lanthanum gallium selenide LaGaSe2 (P2_1) | HSE06 hybrid DFT | computed smallest direct gap: 1.257 eV | hole mass (harmonic mean over directions): 0.545 m_e | shear modulus (Hill average): 35.41 GPa | Young's modulus (Hill average): 87.04 GPa | Poisson's ratio (Hill average): 0.229 | longitudinal speed of sound in a polycrystal: 4.072 km/s